Within PET-OMat-S (machine-learned potential), the Nb-Co-Rh compound Nb6CoRh (space group No. 200) is found to have a modulus of rigidity (Hill average) of 90.14 GPa, a Hill-averaged Young's modulus of 233.6 GPa, an elastic stiffness constant C11 of 387.0 GPa, an elastic stiffness constant C12 of 92.66 GPa, an elastic stiffness constant C44 of 64.20 GPa and a ν_VRH of 0.296. NaLiZnSe2 (sodium lithium zinc selenide) (space group No. 12) was studied in HSE06, where its unit-cell edge length a equals 13.93 Å, its b-axis length equals 4.079 Å, its c-axis length equals 9.986 Å, its mass density equals 3.746 g/cm3, its ⟨d_NN⟩ equals 2.600 Å and its lattice angle β of the conventional cell equals 127.7 deg. A neutral Pt vacancy (site 3 of 4) in Ta2Pt9Ag (space group P4/mmm) (24-atom cell, from the pure elements) was studied in PBEsol, where its E_f equals 2.14 eV. A (010) slab of Mn-Fe-Co-Ni compound MnFe2Co8Ni (space group No. 35) (15.7 Å thick) was studied in PBEsol, where its DOS within ~0.2 eV of E_F equals 1.385 states/eV per atom, its degree of spin polarisation around E_F equals -28.27 % and its largest single-site spin moment (m_max) equals 2.910 Bohr magnetons. A (11-20) slab of EuPdP (europium palladium phosphide) (space group No. 194) (6.2 Å thick) was studied in HSE12, where its calculated bandgap equals 0.00 eV. Neutral Ga_{La} in LaAu2GaSi (lanthanum gold gallium silicide) (space group No. 129) (simulation box of 40 atoms) was studied in HSE06, where its DOS within ~0.4 eV of E_F equals 0.323 states/eV per atom. Within PET-OMAD-S (machine-learned potential), Ga_{Si} (site 4 of 6) in Si8CGe7 (space group No. 25) (site fraction 1/16) is found to have a ΔE_sub of 0.45 eV. Within r2SCAN, Cd2Zn3S4Se (space group No. 44) is found to have a hole effective mass m_h* harmonically averaged over directions of 0.416 m₀.